Calculated properties

cubic Mg-Sn compound Mg7Sn (Fm-3m), +3% biaxial strain parallel to (001), zero out-of-plane strain; r²SCAN; D(E) averaged from about 0.2 eV below to about 0.2 eV above E_F 0.376 states/eV per atom; energy difference ΔE with respect to the unstrained lattice 11.79 meV/atom; average in-plane stress (tensile positive) 2.553 GPa
rhombohedral aluminum phosphide Al13P2 (R-3m); PET-MAD-S 1.6 (machine-learned potential); volume per atom 24.4 A^3/atom